Formula, Space group, System, Theory, Remark, Result
SrBi2Al2O7, R32, "Si substituting for Al, 1 in 8", HSE06 hybrid DFT, -, calculated widest gap near the Fermi level 3.759 eV; largest spin moment on one atom 0.108 μB
Cd3Hg2Se5, #8, -, PBE0+SOC, -, calculated widest gap near the Fermi level 1.235 eV; calculated gap between filled and empty levels 1.235 eV
WMoSe2Te2, P3m1, -, r2SCAN0, -, calculated widest gap near the Fermi level 1.157 eV; calculated gap between filled and empty levels 1.157 eV
InNaSeTe, #9, -, r2SCAN meta-GGA, -, calculated widest gap near the Fermi level 1.859 eV; calculated gap between filled and empty levels 1.859 eV
CKN6O2, #2, "B_C defect, 1/4 substitution", r2SCAN0, doubtful, calculated widest gap near the Fermi level 2.622 eV
AgZn2AlO4, I-42m, "F substituting for O, 1 in 20", r2SCAN meta-GGA, -, calculated widest gap near the Fermi level 0.697 eV; calculated gap between filled and empty levels 0.000 eV
GST124, #160, -, r2SCAN meta-GGA, -, calculated widest gap near the Fermi level 0.281 eV; calculated gap between filled and empty levels 0.281 eV
ZrGeO4, C2/c, "Be substituting for Ge, 1 in 4", HSE06 hybrid DFT, -, calculated widest gap near the Fermi level 3.378 eV; calculated gap between filled and empty levels 1.600 eV; net spin moment of the cell 2 μB; largest spin moment on one atom 0.688 μB
β-ytterbium borate, -, "Al_B defect, 1/8 substitution", HSE06 hybrid DFT, 4f levels left out, calculated widest gap near the Fermi level 6.875 eV; calculated gap between filled and empty levels 6.875 eV
Na2NbS4V, #187, -, TASK, -, calculated widest gap near the Fermi level 0.306 eV; calculated gap between filled and empty levels 0.306 eV
H2MnPCO6, #12, "Cd_Mn defect, 1/4 substitution", HSE03, -, calculated widest gap near the Fermi level 4.176 eV; calculated gap between filled and empty levels 4.176 eV; net spin moment of the cell 15 μB; largest spin moment on one atom 4.479 μB
C3Sc4, #220, -, r2SCAN+D3(BJ)-ATM, -, calculated widest gap near the Fermi level 0.545 eV; calculated gap between filled and empty levels 0.545 eV
In3Ga2AlN6, R3, "O substituting for N (site 1 of 4), 16.7% O", AM05, -, calculated widest gap near the Fermi level 0.527 eV; calculated gap between filled and empty levels 0.000 eV
Al3As5Ga2, #5, "neutral Va_Al defect (site 1 of 2), cell size N_atoms = 40", HSE06 hybrid DFT, -, calculated widest gap near the Fermi level 1.195 eV; calculated gap between filled and empty levels 0.423 eV; net spin moment of the cell 3 μB; largest spin moment on one atom 0.331 μB
Pb4S3Se, #42, -, HSE06 hybrid DFT, -, calculated widest gap near the Fermi level 0.781 eV; calculated gap between filled and empty levels 0.781 eV
Al2As7GaIn4, #160, -, r2SCAN+D4, -, calculated widest gap near the Fermi level 0.406 eV; calculated gap between filled and empty levels 0.406 eV